r2SCAN+U predicts that MgIn2VO6 (P1) has a μ_0M_s of 0.10 T.
r²SCAN predicts that ThCr2Si2-type KNi₂Se₂ (I4/mmm, #139) has a μ_0M_s of 0.27 T and a spin polarisation P(EF) of -32 %.